Q: What does r²SCAN give for Mn substituting for Al at the Σ3 (112)[1-10] symmetric tilt grain boundary in NiAl with the CsCl structure (area per solute atom of 0.80 nm²) (remark: not checked against measurements)?
A: The minimum segregation energy over all sites, relative to a substitutional site in bulk NiAl (negative if bound) is -0.15 eV.